First-principles data

optB88-vdW//r2SCAN+rVV10 run on a-SiO2 slab with 4.1 surface OH per nm², reaction O-H* + Hf(NEtMe)4 → O-Hf(NEtMe)3* + HNEtMe (Hf(NEtMe)4 = tetrakis(ethylmethylamido)hafnium) at a full inhibitor layer of acetic acid (bound by AcOH + OH* → C2H3O2* + H2O; 3.4 per nm²), less one molecule per cell,, 1.45 nm² cell (remark: not checked against measurements; one patch of a glass that a learned potential made; the separated products may be too high; the slab has a lower form) finished: reaction energy (from the separated reactants to the separated products) = -1.70 eV
ωB97M-V/C-PCM//B3LYP-D4 run on H2O2-mediated Si–Si oxidation in water at the SiHF-Si edge unit of a Si(100) cluster model (ten-atom Si cage, dangling bonds saturated with hydrogen), 3 further explicit waters, etchant at 1 mol/L, multistep oxidation (remark: this method missed its lab check; the change with temperature is unreliable) finished: log10 of the Eyring rate per bond in s⁻¹ (80 °C, 1 mol/L of etchant) = -3.4
r2SCAN run on N_O in amorphous Ga-Zn oxide (Ga:Zn = 1:1), at an O site originally bonded to Ga at 1.91 Å, Zn at 1.98 Å, Zn at 2.00 Å, Zn at 2.02 Å (remark: a learned potential made the glass; not checked against measurements, and a related check on crystals missed; a single hole may be bound too weakly; one site in one model) finished: transition level below conduction band (+1/0) = 0.73 eV, transition level below conduction band (0/-1) = 0.65 eV, transition level above valence band (+1/0) = 0.60 eV, transition level above valence band (0/-1) = 0.69 eV
LAK ΔSCF on r2SCAN geometries run on low-density a-InGaZnO4 model with ρ = 5.24 g·cm⁻³, Ga atom (neighbours O at 1.84, 1.89, 1.97 and 2.15 Å; H at 1.65 Å; nearest metal In at 3.03 Å; 1.65 Å from the defect) at an O vacancy holding one H (charge -1; as H on metal; the missing O was bonded to 1 In, 1 Ga and 1 Zn; nearest metals Ga at 1.7 Å, Zn at 1.9 Å, Zn at 2.9 Å, In at 3.2 Å and In at 3.6 Å) (remark: not checked against measurements; a learned potential made the glass; it may ionize in a larger cell; metals trap two of the electrons, and in HSE06 such forms are almost never as stable as charge +1; without the cell's charged background, about 0.2 eV higher per unit of positive charge) finished: core-level Ga 2p binding-energy shift (relative to its element's mean in the defect-free film) = -0.10 eV